* amorphous InGaZnO$_{4}$ (a-InGaZnO$_{4}$), O atom (bonded to 1 In, 1 Ga and 2 Zn; 2.76 Å from the defect) at interstitial H (charge -1; as H on metal; nearest metals Zn at 1.8 Å, Ga at 1.8 Å, In at 2.1 Å, In at 2.7 Å and Zn at 3.1 Å): r2SCAN (remark: not checked against measurements; a learned potential made the glass; usually not the lowest form at this charge; without the cell's charged background, about 0.2 eV higher per unit of positive charge; with the core hole its sign may differ) initial-state O 1s binding-energy shift (relative to its element's mean in the defect-free film) -0.29 eV, initial-state O 1s binding-energy shift (relative to the same atom without the defect) -0.16 eV